Computed values

1T-SnSe2 in P-3m1, +2% biaxial strain in the (0001) plane, other dimensions held
functional: HSE06@PBE
calculated band gap: 0.90 eV
experiment: unstrained SnSe2 (P-3m1): band gap 1.03 eV

WO3 in P-42_1m, +2.4% (001) biaxial strain, out-of-plane dimension fixed
functional: BLYP
calculated band gap: 1.55 eV
experiment: WO3 (P21/c): band gap 2.7 eV (n-type)

GeBi2Te4, two-dimensional (2D) nanosheet
functional: PBEsol
calculated band gap: 0.40 eV

Li8ZrO6 in R-3
functional: PBE0
calculated band gap: 7.35 eV

Cs2SnBr3I3 in Fmm2, sheared by +4.5% between the [001] and [010] axes
functional: PBE
calculated band gap: 0.33 eV
experiment: unstrained Cs2SnBr3I3 (cubic, Fm-3m): band gap 1.43 eV

LiNbO3 in Amm2
functional: HSE06
calculated band gap: 3.93 eV
experiment: LiNbO3 (R3c): optical gap 3.78 eV (single crystal, indirect, non-reduced crystal, optical absorption)

TiGeO4 in Cmmm
functional: GW (G0W0 from PBE)
calculated band gap: 2.88 eV

Ag5NiSn2 in Pmm2, +2% uniaxial deformation along [100]
functional: LDA
calculated band gap: 0.00 eV

mawbyite (H2PbFe2As2O10), magnetic moments reversed on every other (110) plane
functional: HSEsol
calculated band gap: 3.09 eV

BaCaNb2O6 in Fm-3m
functional: vdW-DF-cx
calculated band gap: 0.00 eV

HCoO2 in Pmn2_1, at the lattice parameters of HFeO2
functional: HSE03
calculated band gap: 2.27 eV

B5P3As2 in R3m, biaxially strained by +1% in the (0001) plane
functional: PBE0
calculated band gap: 2.44 eV

Ge3Si in P-4m2, +1% uniaxial deformation along [001]
functional: PBEsol
calculated band gap: 0.16 eV

AlB3N4 in Pmm2, under an applied pressure of 1.5 GPa
functional: GW (G0W0 from PBE)
calculated band gap: 3.88 eV

CdFeBr4, sheet, on the lattice of MnFeBr4
functional: PBEsol
calculated band gap: 0.00 eV

NbCoCu in Imma, biaxially strained by -0.8% in the (001) plane
functional: PBEsol
calculated band gap: 0.00 eV

GdLuO3 in P3m1
functional: HSEsol
calculated band gap: 5.72 eV

MgNiO2 in P3m1
functional: PBE
remark: doubtful
calculated band gap: 0.66 eV

t-HfO2, biaxially strained by -2.4% in the (001) plane
functional: GW (G0W0 from LDA)
calculated band gap: 6.46 eV
experiment: unstrained HfO2 (monoclinic, P21/c): band gap 5.7 eV

galena (PbS) in Fm-3m, -1% biaxial strain in the (001) plane
functional: GW (G0W0 from PBE)
calculated band gap: 0.76 eV
experiment: unstrained PbS (cubic, Fm-3m): band gap 0.41 eV (298 K)

Hg4S3Se in P3m1
functional: revPBE+D3
calculated band gap: 0.00 eV

Mo2SSe3 in P-3m1, biaxially strained by -1.5% in the (0001) plane
functional: HSE06@PBE
calculated band gap: 1.06 eV

2H-CuGaO2 in P63/mmc
functional: PBE
calculated band gap: 0.97 eV
experiment: CuGaO2 (phase not stated): optical gap 3.6 eV (direct absorption edge, at F and L points)

Ge3Si3N8 in P-6, biaxially strained by +3% in the (0001) plane
functional: PBE
calculated band gap: 2.51 eV

Li2TaNbO6 in R-3, +1.5% uniaxial strain along [11-20]
functional: RPBE
calculated band gap: 2.71 eV

4H-SiC in P6_3mc, -3.6% (0001) biaxial strain, out-of-plane dimension fixed
functional: GW (G0W0 from PBE)
calculated band gap: 2.87 eV
experiment: unstrained SiC (4H, P63mc): band gap 3.2 eV (300 K)

Zn8S5Se3 in P3m1
functional: WC
calculated band gap: 1.56 eV

SnWS3Se in P3m1, +2% (0001) biaxial strain, out-of-plane dimension fixed
functional: LDA (VWN)
calculated band gap: 0.00 eV

GaB3As2Sb2 in P3m1, under an applied pressure of 12 GPa
functional: PBE+D3(BJ)
calculated band gap: 0.00 eV

cubic Na2MoO4
functional: r2SCAN
calculated band gap: 4.86 eV
experiment: optical gap 4.57 eV (absorption edge from [F(R)hv]^2 plot, UV-Vis diffuse reflectance)

Cu2CdGeO4 in I4mm, at the lattice parameters of Cu2CdSnO4
functional: PBEsol
calculated band gap: 0.00 eV

InP
functional: r2SCAN+SOC
calculated band gap: 0.85 eV
experiment: band gap 1.35 eV (cubic (-43m))